{"formula": "amorphous InZnO_x (In/Zn = 1/3)", "case": "O atom (neighbours Zn at 1.88 Å (which has 3 O), Zn at 1.95 Å (4 O), Zn at 1.99 Å (4 O), Zn at 2.00 Å (4 O); 3.8 Å from the defect) at an O vacancy with one H 3.4 Å away (charge -1; as H on metal; the missing O was bonded to 3 In and 1 Zn; the metals nearest to the vacant site are In at 1.7 Å, Zn at 2.0 Å, Zn at 2.2 Å, Zn at 2.7 Å and Zn at 3.0 Å)", "xc": "LAK on r2SCAN geometries", "remark": "such values missed their lab check; a learned potential made the glass; it may ionize in a larger cell; metals trap two of the electrons, and in HSE06 such forms are almost never as stable as charge +1", "¹⁷O QCC (C_Q) [MHz]": 3.29, "η (EFG)": 0.18}